Relaxed structures from a DFT study of an adlayer of Cp on Si/Ti-terminated C54-TiSi2(131) (axes a < b < c)

They can include metastable forms and reference structures, such as a clean host or a free molecule. Learned potentials proposed many of the starting structures, and made any amorphous part.

A slab (C10H10Si80Ti40), relaxed in rev-vdW-DF2 with the first 60 atoms held:
140
Lattice="15.1954 0 0 -5.8496 12.1247 0 0 0 27.5" pbc="T T F"
Si 11.738 0.119 6.04
Si 14.413 0.924 6
Ti 1.853 1.734 6.02
Si 4.489 2.544 6.04
Si 7.165 3.349 6
Ti 9.801 4.159 6.02
Si 12.437 4.969 6.04
Si -0.084 5.774 6
Ti 2.553 6.584 6.02
Si 5.189 7.394 6.04
Si 7.864 8.199 6
Ti 10.5 9.009 6.02
Si -2.059 9.819 6.04
Si 0.616 10.623 6
Ti 3.252 11.434 6.02
Si 3.791 0.17 6.575
Ti 6.427 0.98 6.595
Si 9.063 1.79 6.615
Si 11.738 2.595 6.575
Ti -0.821 3.405 6.595
Si 1.815 4.215 6.615
Si 4.49 5.019 6.575
Ti 7.126 5.83 6.595
Si 9.763 6.64 6.615
Si -2.758 7.444 6.575
Ti -0.122 8.255 6.595
Si 2.514 9.065 6.615
Si 5.189 9.869 6.575
Ti 7.826 10.679 6.595
Si -4.734 11.49 6.615
Si 10.264 0.332 8.302
Ti 12.9 1.142 8.322
Si 0.341 1.952 8.342
Si 3.016 2.757 8.302
Ti 5.652 3.567 8.322
Si 8.288 4.377 8.342
Si 10.963 5.181 8.302
Ti -1.596 5.992 8.322
Si 1.04 6.802 8.342
Si 3.715 7.606 8.302
Ti 6.351 8.417 8.322
Si 8.988 9.227 8.342
Si -3.533 10.031 8.302
Ti -0.897 10.842 8.322
Si 1.74 11.652 8.342
Ti 2.279 0.388 8.898
Si 4.915 1.198 8.918
Si 7.59 2.002 8.878
Ti 10.226 2.812 8.898
Si 12.862 3.623 8.918
Si 0.342 4.427 8.878
Ti 2.978 5.237 8.898
Si 5.614 6.048 8.918
Si 8.289 6.852 8.878
Ti 10.925 7.662 8.898
Si -1.634 8.473 8.918
Si 1.041 9.277 8.878
Ti 3.677 10.087 8.898
Si 6.313 10.898 8.918
Si 8.988 11.702 8.878
Si 14.064 2.169 10.624
Si 6.806 4.577 10.622
Si -0.446 6.996 10.62
Si 7.509 9.431 10.643
Si 0.266 11.862 10.642
Ti 8.734 0.561 10.676
Si 11.36 1.376 10.697
Ti 1.483 2.978 10.675
Si 4.122 3.801 10.676
Ti 9.417 5.403 10.674
Si 12.05 6.223 10.698
Ti 2.171 7.832 10.668
Si 4.811 8.663 10.701
Ti 10.128 10.261 10.678
Si -2.443 11.076 10.699
Ti -0.459 9.472 11.129
Si 3.457 1.446 11.168
Ti 6.081 2.212 11.2
Si 11.388 3.872 11.183
Ti -1.18 4.641 11.229
Si 4.143 6.302 11.176
Ti 6.76 7.052 11.187
Si -3.113 8.706 11.202
Si 4.842 11.146 11.22
Ti 7.504 11.916 11.154
Si 0.743 0.61 11.27
Si 8.682 3.027 11.282
Si 1.423 5.463 11.275
Si 9.399 7.887 11.285
Si 2.162 10.315 11.271
Si 10.023 1.54 12.937
Ti 12.533 2.39 12.875
Si 2.771 3.993 12.891
Ti 5.274 4.817 12.878
Si 10.678 6.439 12.942
Ti -1.95 7.221 12.886
Si 3.436 8.858 12.925
Ti 5.989 9.658 12.898
Si -3.783 11.251 12.934
Ti -1.278 12.09 12.874
Si 7.176 0.751 12.971
Si -0.058 3.168 12.966
Si 7.874 5.597 12.99
Si 0.619 8.032 12.986
Si 8.554 10.456 12.976
Ti 1.968 1.645 13.432
Ti 9.891 4.064 13.435
Ti 2.648 6.497 13.437
Si 7.877 8.034 13.383
Si -1.832 9.674 13.424
Si 0.63 10.46 13.363
Si 14.502 0.794 13.482
Si 4.656 2.399 13.523
Si 7.227 3.222 13.488
Si 12.515 4.835 13.519
Si 0.002 5.649 13.482
Si 5.302 7.263 13.527
Si 6.167 12.095 13.457
Ti 10.543 8.935 13.784
Ti 3.28 11.345 13.775
C 8.313 0.143 15.821
C 9.733 0.24 15.832
C 9.625 9.789 15.812
C -4.17 10.046 15.835
H 8.839 10.54 15.841
H 7.616 0.976 15.859
H 10.313 1.158 15.876
C 10.723 7.764 15.883
C 9.441 8.379 15.857
C -3.498 8.795 15.9
H 3.403 9.05 15.924
C 3.325 10.132 15.867
C 2.122 10.888 15.854
H -3.698 11.024 15.875
C 4.411 11.043 15.88
H 10.923 6.699 15.957
H 8.491 7.859 15.954
H -2.426 8.649 15.994
H 1.118 10.482 15.951
H 5.461 10.777 15.952

A slab (C10H10Si80Ti40), relaxed in rev-vdW-DF2 with the first 60 atoms held:
140
Lattice="15.1954 0 0 -5.8496 12.1247 0 0 0 27.5" pbc="T T F"
Si 11.738 0.119 6.04
Si 14.413 0.924 6
Ti 1.853 1.734 6.02
Si 4.489 2.544 6.04
Si 7.165 3.349 6
Ti 9.801 4.159 6.02
Si 12.437 4.969 6.04
Si -0.084 5.774 6
Ti 2.553 6.584 6.02
Si 5.189 7.394 6.04
Si 7.864 8.199 6
Ti 10.5 9.009 6.02
Si -2.059 9.819 6.04
Si 0.616 10.623 6
Ti 3.252 11.434 6.02
Si 3.791 0.17 6.575
Ti 6.427 0.98 6.595
Si 9.063 1.79 6.615
Si 11.738 2.595 6.575
Ti -0.821 3.405 6.595
Si 1.815 4.215 6.615
Si 4.49 5.019 6.575
Ti 7.126 5.83 6.595
Si 9.763 6.64 6.615
Si -2.758 7.444 6.575
Ti -0.122 8.255 6.595
Si 2.514 9.065 6.615
Si 5.189 9.869 6.575
Ti 7.826 10.679 6.595
Si -4.734 11.49 6.615
Si 10.264 0.332 8.302
Ti 12.9 1.142 8.322
Si 0.341 1.952 8.342
Si 3.016 2.757 8.302
Ti 5.652 3.567 8.322
Si 8.288 4.377 8.342
Si 10.963 5.181 8.302
Ti -1.596 5.992 8.322
Si 1.04 6.802 8.342
Si 3.715 7.606 8.302
Ti 6.351 8.417 8.322
Si 8.988 9.227 8.342
Si -3.533 10.031 8.302
Ti -0.897 10.842 8.322
Si 1.74 11.652 8.342
Ti 2.279 0.388 8.898
Si 4.915 1.198 8.918
Si 7.59 2.002 8.878
Ti 10.226 2.812 8.898
Si 12.862 3.623 8.918
Si 0.342 4.427 8.878
Ti 2.978 5.237 8.898
Si 5.614 6.048 8.918
Si 8.289 6.852 8.878
Ti 10.925 7.662 8.898
Si -1.634 8.473 8.918
Si 1.041 9.277 8.878
Ti 3.677 10.087 8.898
Si 6.313 10.898 8.918
Si 8.988 11.702 8.878
Si 14.059 2.155 10.641
Si 6.815 4.586 10.641
Si -0.433 7.018 10.625
Si 7.504 9.427 10.621
Si 0.254 11.845 10.62
Ti 8.72 0.557 10.67
Si 11.359 1.386 10.701
Ti 1.482 2.986 10.677
Si 4.106 3.802 10.7
Ti 9.434 5.412 10.674
Si 12.059 6.226 10.697
Ti 2.182 7.828 10.677
Si 4.82 8.65 10.676
Ti 10.116 10.254 10.674
Si -2.446 11.073 10.698
Ti 6.091 2.197 11.13
Si 3.436 1.431 11.202
Si 11.39 3.869 11.213
Ti -1.144 4.639 11.157
Si 4.156 6.295 11.17
Ti 6.781 7.061 11.201
Si -3.108 8.722 11.181
Ti -0.481 9.49 11.229
Si 4.842 11.151 11.176
Ti 7.46 11.902 11.185
Si 0.752 0.612 11.285
Si 8.712 3.041 11.273
Si 1.442 5.459 11.271
Si 9.379 7.879 11.281
Si 2.123 10.313 11.276
Si 9.986 1.587 12.935
Ti 12.538 2.382 12.893
Si 2.765 3.977 12.936
Ti 5.273 4.814 12.874
Si 10.718 6.397 12.935
Ti -1.965 7.24 12.875
Si 3.47 8.843 12.893
Ti 5.974 9.665 12.877
Si -3.817 11.29 12.941
Ti -1.251 12.071 12.885
Si 7.17 0.755 12.984
Si -0.088 3.18 12.975
Si 7.878 5.596 12.967
Si 0.64 8.016 12.968
Si 8.572 10.447 12.989
Si 14.424 0.758 13.384
Si 4.712 2.399 13.42
Si 7.177 3.182 13.366
Si 12.693 4.824 13.445
Ti 2.666 6.495 13.434
Ti 10.59 8.918 13.433
Ti 3.348 11.349 13.437
Si -0.002 5.641 13.487
Si 5.353 7.248 13.522
Si 7.927 8.068 13.491
Si -1.982 9.685 13.52
Si 0.702 10.498 13.483
Si 6.003 12.111 13.524
Ti 1.899 1.659 13.785
Ti 9.843 4.083 13.78
C 0.982 2.507 15.815
C 2.382 2.767 15.837
H 0.195 3.256 15.844
C 8.74 3.503 15.844
C 8.893 4.918 15.802
C 10.288 5.205 15.836
H 8.09 5.649 15.83
C 2.084 0.485 15.882
C 0.801 1.097 15.858
C 3.057 1.517 15.9
C 10.035 2.917 15.882
H 7.802 2.963 15.931
H 2.852 3.746 15.878
C 10.986 3.969 15.909
H 10.739 6.193 15.88
H -0.147 0.575 15.953
H 4.129 1.373 15.993
H 10.259 1.856 15.957
H 12.061 3.848 16.012
H -3.563 11.544 15.954

A slab (C15H15Si80Ti40), relaxed in rev-vdW-DF2 with the first 60 atoms held:
150
Lattice="15.1954 0 0 -5.8496 12.1247 0 0 0 27.5" pbc="T T F"
Si 11.738 0.119 6.04
Si 14.413 0.924 6
Ti 1.853 1.734 6.02
Si 4.489 2.544 6.04
Si 7.165 3.349 6
Ti 9.801 4.159 6.02
Si 12.437 4.969 6.04
Si -0.084 5.774 6
Ti 2.553 6.584 6.02
Si 5.189 7.394 6.04
Si 7.864 8.199 6
Ti 10.5 9.009 6.02
Si -2.059 9.819 6.04
Si 0.616 10.623 6
Ti 3.252 11.434 6.02
Si 3.791 0.17 6.575
Ti 6.427 0.98 6.595
Si 9.063 1.79 6.615
Si 11.738 2.595 6.575
Ti -0.821 3.405 6.595
Si 1.815 4.215 6.615
Si 4.49 5.019 6.575
Ti 7.126 5.83 6.595
Si 9.763 6.64 6.615
Si -2.758 7.444 6.575
Ti -0.122 8.255 6.595
Si 2.514 9.065 6.615
Si 5.189 9.869 6.575
Ti 7.826 10.679 6.595
Si -4.734 11.49 6.615
Si 10.264 0.332 8.302
Ti 12.9 1.142 8.322
Si 0.341 1.952 8.342
Si 3.016 2.757 8.302
Ti 5.652 3.567 8.322
Si 8.288 4.377 8.342
Si 10.963 5.181 8.302
Ti -1.596 5.992 8.322
Si 1.04 6.802 8.342
Si 3.715 7.606 8.302
Ti 6.351 8.417 8.322
Si 8.988 9.227 8.342
Si -3.533 10.031 8.302
Ti -0.897 10.842 8.322
Si 1.74 11.652 8.342
Ti 2.279 0.388 8.898
Si 4.915 1.198 8.918
Si 7.59 2.002 8.878
Ti 10.226 2.812 8.898
Si 12.862 3.623 8.918
Si 0.342 4.427 8.878
Ti 2.978 5.237 8.898
Si 5.614 6.048 8.918
Si 8.289 6.852 8.878
Ti 10.925 7.662 8.898
Si -1.634 8.473 8.918
Si 1.041 9.277 8.878
Ti 3.677 10.087 8.898
Si 6.313 10.898 8.918
Si 8.988 11.702 8.878
Si 14.066 2.162 10.64
Si 6.828 4.586 10.637
Si -0.434 7.008 10.619
Si 7.505 9.425 10.622
Si 0.259 11.848 10.637
Ti 8.724 0.566 10.69
Si 11.339 1.378 10.729
Ti 1.487 2.99 10.67
Si 4.115 3.8 10.697
Ti 9.439 5.408 10.669
Si 12.059 6.219 10.686
Ti 2.173 7.83 10.663
Si 4.815 8.652 10.685
Ti 10.118 10.257 10.669
Si -2.445 11.079 10.697
Ti 6.104 2.198 11.144
Ti 7.487 11.906 11.132
Si 3.439 1.439 11.199
Si 11.393 3.862 11.211
Ti -1.142 4.639 11.156
Si 4.148 6.297 11.176
Ti 6.771 7.066 11.221
Si -3.106 8.724 11.166
Ti -0.488 9.477 11.179
Si 4.825 11.138 11.22
Si 0.765 0.616 11.272
Si 8.727 3.033 11.315
Si 1.443 5.458 11.268
Si 9.374 7.88 11.278
Si 2.143 10.314 11.287
Ti 12.55 2.378 12.886
Si 2.77 3.973 12.928
Ti 5.28 4.809 12.87
Si 7.878 5.587 12.95
Si 10.732 6.407 12.892
Ti -1.967 7.236 12.855
Si 3.435 8.838 12.871
Ti 5.987 9.649 12.896
Si -3.811 11.29 12.936
Ti -1.263 12.08 12.879
Si 7.167 0.742 13.023
Si 9.998 1.571 13.016
Si -0.079 3.179 12.967
Si 0.632 8.027 12.992
Si 8.555 10.455 12.985
Si 14.438 0.752 13.367
Si 4.725 2.396 13.431
Si 7.179 3.177 13.413
Si 12.696 4.816 13.444
Ti 2.65 6.484 13.428
Ti 10.595 8.924 13.418
Si 0.599 10.454 13.39
Si 6.108 12.1 13.43
Si -0.007 5.642 13.481
Si 5.291 7.245 13.522
Si 7.956 8.078 13.491
Si -1.952 9.683 13.514
Ti 1.907 1.663 13.781
Ti 9.854 4.132 13.819
Ti 3.329 11.293 13.776
H 7.968 5.754 15.733
H 10.559 6.519 15.744
H 2.739 8.866 15.693
H 5.282 9.787 15.704
C 4.377 10.393 15.749
C 0.831 1.049 15.845
C 0.931 2.468 15.802
C 2.313 2.809 15.836
H 0.1 3.169 15.822
C 8.83 5.092 15.759
C 10.195 5.496 15.775
C 3.046 9.906 15.752
H -0.085 0.472 15.928
C 2.147 0.513 15.884
C 3.058 1.602 15.91
C 8.794 3.681 15.923
H 2.724 3.814 15.876
C 2.172 11.015 15.897
C 4.323 11.806 15.892
C 8.809 0.067 15.975
H 11.042 0.329 15.969
H 4.135 1.523 16.014
H 7.891 3.088 16.039
C 10.133 3.212 16.02
C 10.992 4.338 15.957
H 1.091 10.967 15.997
H -3.438 11.586 15.96
H 8.426 1.07 16.116
H 12.071 4.317 16.076
H 10.448 2.193 16.195

A slab (C15H15Si80Ti40), relaxed in rev-vdW-DF2 with the first 60 atoms held:
150
Lattice="15.1954 0 0 -5.8496 12.1247 0 0 0 27.5" pbc="T T F"
Si 11.738 0.119 6.04
Si 14.413 0.924 6
Ti 1.853 1.734 6.02
Si 4.489 2.544 6.04
Si 7.165 3.349 6
Ti 9.801 4.159 6.02
Si 12.437 4.969 6.04
Si -0.084 5.774 6
Ti 2.553 6.584 6.02
Si 5.189 7.394 6.04
Si 7.864 8.199 6
Ti 10.5 9.009 6.02
Si -2.059 9.819 6.04
Si 0.616 10.623 6
Ti 3.252 11.434 6.02
Si 3.791 0.17 6.575
Ti 6.427 0.98 6.595
Si 9.063 1.79 6.615
Si 11.738 2.595 6.575
Ti -0.821 3.405 6.595
Si 1.815 4.215 6.615
Si 4.49 5.019 6.575
Ti 7.126 5.83 6.595
Si 9.763 6.64 6.615
Si -2.758 7.444 6.575
Ti -0.122 8.255 6.595
Si 2.514 9.065 6.615
Si 5.189 9.869 6.575
Ti 7.826 10.679 6.595
Si -4.734 11.49 6.615
Si 10.264 0.332 8.302
Ti 12.9 1.142 8.322
Si 0.341 1.952 8.342
Si 3.016 2.757 8.302
Ti 5.652 3.567 8.322
Si 8.288 4.377 8.342
Si 10.963 5.181 8.302
Ti -1.596 5.992 8.322
Si 1.04 6.802 8.342
Si 3.715 7.606 8.302
Ti 6.351 8.417 8.322
Si 8.988 9.227 8.342
Si -3.533 10.031 8.302
Ti -0.897 10.842 8.322
Si 1.74 11.652 8.342
Ti 2.279 0.388 8.898
Si 4.915 1.198 8.918
Si 7.59 2.002 8.878
Ti 10.226 2.812 8.898
Si 12.862 3.623 8.918
Si 0.342 4.427 8.878
Ti 2.978 5.237 8.898
Si 5.614 6.048 8.918
Si 8.289 6.852 8.878
Ti 10.925 7.662 8.898
Si -1.634 8.473 8.918
Si 1.041 9.277 8.878
Ti 3.677 10.087 8.898
Si 6.313 10.898 8.918
Si 8.988 11.702 8.878
Si 14.063 2.158 10.642
Si 6.827 4.587 10.636
Si -0.433 7.009 10.619
Si 7.506 9.422 10.618
Si 0.262 11.85 10.638
Ti 8.723 0.57 10.689
Si 11.337 1.379 10.732
Ti 1.485 2.989 10.671
Si 4.111 3.8 10.696
Ti 9.441 5.408 10.67
Si 12.063 6.219 10.682
Ti 2.175 7.829 10.662
Si 4.814 8.65 10.687
Ti 10.116 10.256 10.671
Si -2.444 11.081 10.698
Ti 6.102 2.204 11.142
Ti -1.139 4.638 11.146
Ti 7.481 11.902 11.142
Si 3.439 1.439 11.197
Si 11.396 3.861 11.21
Si 4.147 6.298 11.175
Ti 6.772 7.064 11.222
Si -3.107 8.724 11.165
Ti -0.488 9.477 11.178
Si 4.825 11.14 11.221
Si 0.762 0.615 11.276
Si 8.723 3.037 11.323
Si 1.446 5.457 11.262
Si 9.373 7.879 11.282
Si 2.152 10.312 11.279
Ti 12.543 2.375 12.893
Si 2.765 3.974 12.931
Ti 5.276 4.813 12.869
Si 10.738 6.415 12.884
Ti -1.966 7.243 12.854
Si 3.441 8.838 12.889
Ti 5.996 9.647 12.883
Si -3.807 11.289 12.934
Ti -1.262 12.08 12.881
Si 7.165 0.757 13.011
Si 9.991 1.575 13.019
Si -0.088 3.182 12.968
Si 7.887 5.577 12.958
Si 0.634 8.025 12.987
Si 8.56 10.448 12.989
Si 14.436 0.751 13.367
Si 4.71 2.397 13.424
Si 7.157 3.177 13.438
Si 12.713 4.811 13.431
Ti 2.649 6.486 13.426
Ti 10.603 8.924 13.422
Si 0.621 10.462 13.361
Si 6.089 12.099 13.446
Si -0.01 5.643 13.477
Si 5.295 7.254 13.526
Si 7.944 8.067 13.497
Si -1.942 9.687 13.52
Ti 1.899 1.661 13.779
Ti 9.905 4.145 13.82
Ti 3.287 11.296 13.781
C 0.793 1.095 15.846
C 0.963 2.507 15.804
C 2.362 2.777 15.834
H 0.17 3.249 15.828
C 8.739 4.697 15.838
H 7.695 4.999 15.839
C 9.859 5.569 15.809
H 9.81 6.652 15.757
H 3.441 8.819 15.774
C 3.348 9.902 15.778
C 2.135 10.64 15.829
C 9.729 0.01 15.907
C 2.08 0.493 15.88
H -0.152 0.566 15.936
C 3.045 1.533 15.903
H 2.824 3.76 15.875
C 11.028 4.783 15.911
H 1.139 10.213 15.91
H 5.477 10.563 15.9
C 4.423 10.822 15.851
C 2.46 12.021 15.896
H 7.587 0.702 15.988
H 10.303 0.92 16.016
H 4.118 1.398 16
H 8.609 2.479 16.044
C 9.225 3.365 15.954
C 10.645 3.418 15.983
H 12.045 5.162 15.967
H -3.559 11.553 15.952
H 11.337 2.586 16.082

A slab (C15H15Si80Ti40), relaxed in rev-vdW-DF2 with the first 60 atoms held:
150
Lattice="15.1954 0 0 -5.8496 12.1247 0 0 0 27.5" pbc="T T F"
Si 11.738 0.119 6.04
Si 14.413 0.924 6
Ti 1.853 1.734 6.02
Si 4.489 2.544 6.04
Si 7.165 3.349 6
Ti 9.801 4.159 6.02
Si 12.437 4.969 6.04
Si -0.084 5.774 6
Ti 2.553 6.584 6.02
Si 5.189 7.394 6.04
Si 7.864 8.199 6
Ti 10.5 9.009 6.02
Si -2.059 9.819 6.04
Si 0.616 10.623 6
Ti 3.252 11.434 6.02
Si 3.791 0.17 6.575
Ti 6.427 0.98 6.595
Si 9.063 1.79 6.615
Si 11.738 2.595 6.575
Ti -0.821 3.405 6.595
Si 1.815 4.215 6.615
Si 4.49 5.019 6.575
Ti 7.126 5.83 6.595
Si 9.763 6.64 6.615
Si -2.758 7.444 6.575
Ti -0.122 8.255 6.595
Si 2.514 9.065 6.615
Si 5.189 9.869 6.575
Ti 7.826 10.679 6.595
Si -4.734 11.49 6.615
Si 10.264 0.332 8.302
Ti 12.9 1.142 8.322
Si 0.341 1.952 8.342
Si 3.016 2.757 8.302
Ti 5.652 3.567 8.322
Si 8.288 4.377 8.342
Si 10.963 5.181 8.302
Ti -1.596 5.992 8.322
Si 1.04 6.802 8.342
Si 3.715 7.606 8.302
Ti 6.351 8.417 8.322
Si 8.988 9.227 8.342
Si -3.533 10.031 8.302
Ti -0.897 10.842 8.322
Si 1.74 11.652 8.342
Ti 2.279 0.388 8.898
Si 4.915 1.198 8.918
Si 7.59 2.002 8.878
Ti 10.226 2.812 8.898
Si 12.862 3.623 8.918
Si 0.342 4.427 8.878
Ti 2.978 5.237 8.898
Si 5.614 6.048 8.918
Si 8.289 6.852 8.878
Ti 10.925 7.662 8.898
Si -1.634 8.473 8.918
Si 1.041 9.277 8.878
Ti 3.677 10.087 8.898
Si 6.313 10.898 8.918
Si 8.988 11.702 8.878
Si 14.075 2.163 10.636
Si 6.815 4.584 10.619
Si -0.442 6.998 10.618
Si 7.51 9.426 10.638
Si 0.266 11.858 10.643
Ti 8.732 0.564 10.671
Si 11.359 1.375 10.696
Ti 1.494 2.984 10.67
Si 4.116 3.795 10.682
Ti 9.423 5.404 10.662
Si 12.062 6.226 10.687
Ti 2.169 7.831 10.671
Si 4.804 8.657 10.698
Ti 10.122 10.27 10.689
Si -2.46 11.079 10.733
Ti 6.109 2.214 11.146
Ti -0.467 9.477 11.142
Ti 7.5 11.904 11.142
Si 3.449 1.437 11.209
Si 11.395 3.874 11.175
Ti -1.175 4.639 11.222
Si 4.141 6.3 11.165
Ti 6.76 7.053 11.178
Si -3.123 8.715 11.22
Si 4.837 11.14 11.198
Si 0.776 0.613 11.323
Si 8.694 3.033 11.262
Si 1.425 5.455 11.281
Si 9.401 7.887 11.278
Si 2.16 10.315 11.276
Si 10.014 1.548 12.931
Ti 12.525 2.389 12.868
Si 2.791 3.991 12.882
Ti 5.282 4.819 12.854
Si 10.689 6.415 12.892
Ti -1.951 7.223 12.883
Si 3.441 8.864 12.933
Ti 5.986 9.655 12.881
Ti -1.254 12.076 12.893
Si 7.16 0.758 12.969
Si -0.06 3.153 12.957
Si 7.882 5.601 12.986
Si 0.613 8.024 12.99
Si 8.563 10.458 13.009
Si -3.806 11.278 13.02
Si 14.407 0.753 13.438
Si 4.765 2.388 13.431
Ti 9.896 4.061 13.426
Ti 2.656 6.499 13.421
Si 7.869 8.037 13.36
Si -1.86 9.675 13.445
Si 0.638 10.451 13.368
Si 6.11 12.097 13.425
Si 7.237 3.219 13.477
Si 12.542 4.83 13.526
Si -0.003 5.643 13.497
Si 5.306 7.263 13.521
Ti 1.958 1.723 13.82
Ti 10.534 8.874 13.782
Ti 3.296 11.36 13.778
H 1.89 4.239 15.749
C 8.235 0.103 15.806
C 9.64 0.335 15.833
H 7.462 0.866 15.831
C 0.793 2.298 15.832
H -0.247 2.614 15.831
C 1.924 3.155 15.804
H 10.717 6.407 15.783
C 10.608 7.489 15.783
C 9.384 8.209 15.827
C 2.176 10.821 15.848
H 10.129 1.304 15.873
C 3.083 2.355 15.913
H 8.395 7.767 15.906
H -2.468 8.182 15.913
C -3.526 8.424 15.858
H 3.629 9.114 15.949
C 9.689 9.595 15.89
C -4.089 9.729 15.907
C 3.447 10.184 15.879
H 1.217 10.318 15.94
C 4.44 11.197 15.9
H 0.634 0.082 16.049
C 1.262 0.96 15.956
C 2.682 0.996 15.988
H 4.105 2.72 15.972
H 8.956 10.393 15.977
H -3.53 10.647 16.015
H 5.509 11.034 15.993
H 3.365 0.156 16.093

A slab (C15H15Si80Ti40), relaxed in rev-vdW-DF2 with the first 60 atoms held:
150
Lattice="15.1954 0 0 -5.8496 12.1247 0 0 0 27.5" pbc="T T F"
Si 11.738 0.119 6.04
Si 14.413 0.924 6
Ti 1.853 1.734 6.02
Si 4.489 2.544 6.04
Si 7.165 3.349 6
Ti 9.801 4.159 6.02
Si 12.437 4.969 6.04
Si -0.084 5.774 6
Ti 2.553 6.584 6.02
Si 5.189 7.394 6.04
Si 7.864 8.199 6
Ti 10.5 9.009 6.02
Si -2.059 9.819 6.04
Si 0.616 10.623 6
Ti 3.252 11.434 6.02
Si 3.791 0.17 6.575
Ti 6.427 0.98 6.595
Si 9.063 1.79 6.615
Si 11.738 2.595 6.575
Ti -0.821 3.405 6.595
Si 1.815 4.215 6.615
Si 4.49 5.019 6.575
Ti 7.126 5.83 6.595
Si 9.763 6.64 6.615
Si -2.758 7.444 6.575
Ti -0.122 8.255 6.595
Si 2.514 9.065 6.615
Si 5.189 9.869 6.575
Ti 7.826 10.679 6.595
Si -4.734 11.49 6.615
Si 10.264 0.332 8.302
Ti 12.9 1.142 8.322
Si 0.341 1.952 8.342
Si 3.016 2.757 8.302
Ti 5.652 3.567 8.322
Si 8.288 4.377 8.342
Si 10.963 5.181 8.302
Ti -1.596 5.992 8.322
Si 1.04 6.802 8.342
Si 3.715 7.606 8.302
Ti 6.351 8.417 8.322
Si 8.988 9.227 8.342
Si -3.533 10.031 8.302
Ti -0.897 10.842 8.322
Si 1.74 11.652 8.342
Ti 2.279 0.388 8.898
Si 4.915 1.198 8.918
Si 7.59 2.002 8.878
Ti 10.226 2.812 8.898
Si 12.862 3.623 8.918
Si 0.342 4.427 8.878
Ti 2.978 5.237 8.898
Si 5.614 6.048 8.918
Si 8.289 6.852 8.878
Ti 10.925 7.662 8.898
Si -1.634 8.473 8.918
Si 1.041 9.277 8.878
Ti 3.677 10.087 8.898
Si 6.313 10.898 8.918
Si 8.988 11.702 8.878
Si 14.059 2.15 10.639
Si 6.815 4.583 10.643
Si -0.421 7.012 10.636
Si 7.514 9.434 10.619
Si 0.258 11.847 10.619
Ti 8.718 0.555 10.671
Si 11.353 1.381 10.697
Ti 1.475 2.994 10.689
Si 4.089 3.804 10.732
Ti 9.431 5.414 10.671
Si 12.058 6.224 10.696
Ti 2.193 7.833 10.671
Si 4.814 8.644 10.683
Ti 10.122 10.253 10.661
Si -2.434 11.075 10.686
Ti 6.083 2.202 11.141
Ti -1.146 4.628 11.143
Ti 6.809 7.064 11.145
Si 3.426 1.44 11.221
Si 11.386 3.864 11.199
Si 4.148 6.286 11.21
Si -3.101 8.723 11.175
Ti -0.476 9.488 11.222
Si 4.84 11.149 11.165
Ti 7.459 11.902 11.179
Si 0.753 0.612 11.278
Si 8.709 3.039 11.274
Si 1.475 5.461 11.323
Si 9.393 7.882 11.262
Si 2.125 10.303 11.282
Si 9.99 1.587 12.931
Ti 12.535 2.38 12.881
Ti 5.294 4.8 12.893
Si 10.713 6.396 12.932
Ti -1.972 7.237 12.868
Si 3.489 8.838 12.886
Ti 5.982 9.667 12.854
Si -3.807 11.261 12.886
Ti -1.252 12.072 12.884
Si 7.161 0.749 12.99
Si -0.083 3.182 13.013
Si 2.744 3.997 13.016
Si 7.858 5.608 12.97
Si 0.638 8.003 12.96
Si 8.582 10.45 12.987
Si 14.418 0.762 13.361
Si 4.696 2.398 13.448
Si 7.19 3.177 13.364
Si 12.662 4.821 13.428
Si -0.088 5.603 13.436
Si 5.469 7.235 13.432
Ti 10.596 8.909 13.426
Ti 3.354 11.348 13.422
Si 7.938 8.069 13.476
Si -1.954 9.678 13.526
Si 0.696 10.492 13.497
Si 6.006 12.112 13.521
Ti 1.889 1.592 13.779
Ti 9.842 4.082 13.777
Ti 2.654 6.566 13.818
C 1.933 0.186 15.771
C 0.736 0.948 15.831
C 3.027 1.083 15.84
C 8.718 3.542 15.845
C 8.935 4.948 15.807
C 10.341 5.172 15.834
H 8.166 5.715 15.834
C 1.481 7.069 15.848
C 2.572 7.977 15.816
H 2.488 9.058 15.766
H -3.846 11.226 15.761
H 14.928 0.541 15.915
H 4.077 0.803 15.881
H 10.16 1.828 15.942
C 1.089 2.321 15.903
C 2.511 2.407 15.906
C 9.985 2.898 15.874
H 7.756 3.045 15.936
C 10.983 3.905 15.898
H 10.836 6.138 15.877
C 3.767 7.228 15.905
H 0.428 7.338 15.855
H 0.381 3.14 16.001
H 3.105 3.305 16.016
H 12.052 3.735 15.989
H 1.424 4.848 16.038
C 2.01 5.753 15.953
C 3.428 5.851 15.973
H 4.771 7.641 15.953
H 4.144 5.037 16.06
